compound	space group	system	theory	remark	density of states within about 0.4 eV of the Fermi level [states/eV per atom]
ScGeSbTe4	R3m, no. 160	Bi_Te defect (next to 3 Sc), 1 of 16 replaced	LDA	doubtful	0.175